Task: estimate the DFT-r2SCAN result for Sr2BN2I [P21/m] (at 600 K).
Answer: frequency below which phonons contribute 90% of κL in 100 nm grains 135 cm-1

Task: estimate the DFT-r2SCAN result for thallium(I) orthoborate (Tl₃BO₃) [P6₃/m] (for T = 300 K).
Answer: frequency below which phonons contribute 90% of κL in 100 nm grains 152 cm-1

Q: What does DFT-r2SCAN give for germanium dioxide (GeO₂) [Ama2] (for T = 600 K)?
A: The frequency below which phonons contribute 50% of κL in 100 nm grains is 70 cm-1 and the frequency below which phonons contribute 90% of κL in 100 nm grains is 207 cm-1.

Task: estimate the DFT-r2SCAN result for ZnNa₂B₆O₁₁ [C2/c] (for T = 300 K).
Answer: frequency below which phonons contribute 50% of κL in 100 nm grains 98 cm-1 and frequency below which phonons contribute 90% of κL in 100 nm grains 643 cm-1

Q: What does DFT-r2SCAN give for SmO₂H₂Cl [Pnma] (for T = 300 K)?
A: The frequency below which phonons contribute 90% of κL in 100 nm grains is 302 cm-1.

Task: estimate the DFT-r2SCAN result for calcium metatantalate (CaTa₂O₆) [P4₂/mnm] (for T = 300 K).
Answer: frequency below which phonons contribute 50% of κL in 100 nm grains 84 cm-1 and frequency below which phonons contribute 90% of κL in 100 nm grains 293 cm-1

Task: estimate the r²SCAN+U result for V₄MnO₁₂ [C2] (for T = 300 K).
Answer: frequency below which phonons contribute 50% of κL in 100 nm grains 66 cm-1

Q: What does DFT-r2SCAN give for Lu2(CN2)3 [R-3c] (at 300 K)?
A: The frequency below which phonons contribute 90% of κL in 100 nm grains is 175 cm-1.

Task: estimate the DFT-r2SCAN result for Al₂Ca₃Ge₃O₁₂ garnet (for T = 300 K).
Answer: frequency below which phonons contribute 50% of κL in 100 nm grains 101 cm-1 and frequency below which phonons contribute 90% of κL in 100 nm grains 226 cm-1

Q: What does DFT-r2SCAN give for GeSi₂O₆ [C2/c] (for T = 600 K)?
A: The frequency below which phonons contribute 50% of κL in 100 nm grains is 115 cm-1 and the frequency below which phonons contribute 90% of κL in 100 nm grains is 415 cm-1.

Q: What does r²SCAN+U give for CuCrF6 [R-3] (at 300 K)?
A: The frequency below which phonons contribute 50% of κL in 100 nm grains is 104 cm-1 and the frequency below which phonons contribute 90% of κL in 100 nm grains is 234 cm-1.

Q: What does r²SCAN+U give for CaMnTiP₃O₁₂ [Cc] (for T = 300 K)?
A: The frequency below which phonons contribute 50% of κL in 100 nm grains is 82 cm-1 and the frequency below which phonons contribute 90% of κL in 100 nm grains is 317 cm-1.

Q: What does DFT-r2SCAN give for Na3Gd(CO3)3 [Ama2] (at 300 K)?
A: The frequency below which phonons contribute 50% of κL in 100 nm grains is 56 cm-1 and the frequency below which phonons contribute 90% of κL in 100 nm grains is 164 cm-1.

Q: What does r²SCAN+U give for SmCu3Fe4O12 [Im-3] (at 300 K)?
A: The frequency below which phonons contribute 50% of κL in 100 nm grains is 97 cm-1 and the frequency below which phonons contribute 90% of κL in 100 nm grains is 281 cm-1.